DFT results

formula  case  method  remark  electron affinity (EA) [eV]
LuNbN2Br2  sheet, on the lattice of ScNbN2Br2  DFT-PBEsol  doubtful  5.8
TiSn2S3Se3  sheet  MS2  doubtful  5.9